First-principles data

Calculations on the reaction RuCp2 → C10H9Ru* + H* (by C-H scission; RuCp2 = bis(cyclopentadienyl)ruthenium) at a full inhibitor layer of aniline (bound by aniline → C6H6N* + ½ H2; 5.4 per nm²) on clean Cu(111) surface (1.48 nm² cell) with optB88-vdW//r2SCAN+rVV10 (remark: not checked against measurements; a surface atom is drawn up, over an unknown barrier; from a constrained structure, not a true saddle) yield an energy of the transition state with respect to the separated reactants of 2.62 eV, a reaction barrier from the adsorbed state of 3.19 eV and a transition-state destabilization by the inhibitor (positive if raised), inhibited minus uninhibited surface at their respective best sites of 2.21 eV. With HSE06 ΔSCF on r2SCAN+rVV10 geometries, we obtain for an N atom (in C6H18N3Zr; bonded to 2 C and Zr) of reacted Zr(NMe2)4 (split into C6H18N3Zr (on Hf and O) and C2H7N (with H from the slab, with no bond to the surface)) on hydroxylated monoclinic HfO2(-111) surface (2.3 terminal OH/nm², 2.3 bridging OH/nm²) (coverage 0.76 per nm²) (remark: not checked against measurements; other products may be lower) a N 1s BE shift vs. N bonded to 2 C and Zr in TDMAZ vapor of -0.21 eV. Calculations on W at the Σ3 (111)[1-10] symmetric tilt grain boundary in bcc Mo (1.45 solute atoms per nm²) with r2SCAN meta-GGA (remark: this method missed its lab check; the solute's site lies off the boundary plane) yield a min. E_seg, E(most stable segregation site) − E(most stable site in bulk Mo) of 0.00 eV. With r2SCAN+rVV10, we obtain for an N atom (in C6H14NSi; bonded to 2 C and Si) of reacted SiH3(NiPr2) (split into C6H14NSi (on Rh) and 3 × H (on Rh)) on clean Rh(111) surface (coverage 1.01 per nm²) (remark: other products may be lower) a shortest N–C bond length of 1.47 Å, a maximum N–C bond length of 1.48 Å, a N-Si bond distance of 1.68 Å and a z − z(top heavy atom of the adsorbate-free surface) of 3.4 Å. With PBE0-D3(BJ)/SMD//B3LYP-D4 with 12 explicit outer waters, we obtain for the aqueous equilibrium [CeF(H2O)7]²⁺ + F⁻ ⇌ [CeF2(H2O)6]⁺ + H2O (remark: the same calculation in ωB97M-V/SMD missed its lab check; the method's mean absolute error on like measurements is 2.2 log units; a structure keeps a stray imaginary mode) a log₁₀ K_bind (25 °C) of 4.3. With r2SCAN (VASP), we obtain for Te on As's site at the coherent twin boundary on (111) in GaAs (F-43m) (a rotation twin, charge +1) a QTAIM charge of Te in the site adjacent to the fault plane of -0.5 e, a distance from Te on the site closest to the fault plane to its nearest Ga neighbor of 2.686 Å, a distance of the Te atom from its nominal position when occupying the site nearest the fault plane of 0.00 Å, a tellurium Bader net charge away from the fault (bulk-like site) of -0.5 e, a distance from Te to its nearest Ga neighbor in the bulk-like region far from the fault of 2.685 Å and an off-site shift Δr(Te) at a site remote from the fault of 0.00 Å. With r2SCAN+rVV10, we obtain for an unsupported (112) nanosheet comprising 8 cationic layers of t-ZrO2 (P42/nmc) (indexed on a 3.6 × 3.6 × 5.2 Å cell, with 5 H2O taken up on each face per 37 Å² cell) (remark: not checked against measurements; it may have no barrier to the lower form; only metastable) an excess energy over the bulk monoclinic (P21/c) polymorph and free H2O molecules at 0 K of -181.4 meV per cation and a ΔE above the lowest-energy configuration found for the same film of 55 meV per cation. Calculations on one bromine atom captured by a single vacancy in W (tungsten) (Im-3m) (Br next to 14 W, including the vacancy's formation, Br taken from Br2 gas) with r2SCAN+rVV10 on rescaled r2SCAN geometries (remark: not checked against measurements) yield a dissolution energy neglecting zero-point vibrations of 4.76 eV and an E_sol incl. r2SCAN ZPE of 4.77 eV. With r2SCAN with HSE06 band edges, we obtain for interstitial Cr in alpha-Al2O3 (R-3c) (in the growth that favours it most, with chemical potentials relative to the elements of 0 eV for Cr) (remark: a lower state may be missing; the guest may have taken a host atom's site; an unsure finite-size correction; not checked against measurements) a formation energy at the VBM for charge state +4 of -7.79 eV and a formation energy at the VBM for charge state +3 of -6.93 eV. With HISS, we obtain for an O vacancy with added H near the interface of amorphous HfO2 on amorphous InGa3Zn2O8 (0.1 Å into the amorphous HfO2 from interface 2) (remark: one site in one model; the glass itself may hold the carrier; the passivant doesn't stay bonded at the defect; a nearby site is lower; a lower state of another sort isn't counted; the same calculation in HSE06 missed its lab check) a thermodynamic transition level ε(+3/+1) relative to the valence band maximum of amorphous InGa3Zn2O8 of 3.80 eV. With ωB97M-V/SMD//B3LYP-D4 with no outer waters, we obtain for aqueous [Pd(C2O4)(H2O)2] (square planar, singlet, ligand bound by 2 carboxyl O; ligand, in any protonation state: oxalate) an IAO charge on Pd of 1.02 e, an intrinsic atomic orbital charge on the oxalate ligand of -1.38 e, an average intrinsic atomic orbital (IAO) charge per coordinated water molecule of 0.18 e and a net atomic charge of the most positive H from IAO population analysis of 0.449 e. With r2SCAN meta-GGA, we obtain for an O atom (bonded to 4 Ga; to 3 Ga without the defect; 3.82 Å from the defect) at interstitial H (charge -1; as a hydroxyl; nearest metals Ga at 2.4 Å, Ga at 2.4 Å, Ga at 2.5 Å, Ga at 2.8 Å and Ga at 3.2 Å) in Ga2O3 in the amorphous phase (remark: not checked against measurements; a learned potential made the glass; metals trap two of the electrons, and in HSE06 such forms are almost never as stable as charge +1; includes a lasting rearrangement of the glass; without the cell's charged background, about 0.2 eV higher per unit of positive charge; with the core hole its sign may differ) an initial-state oxygen 1s core-electron binding energy minus its mean value in the film without defects of 0.26 eV and an initial-state oxygen 1s core-electron binding energy minus that of the same atom without the defect of -0.02 eV.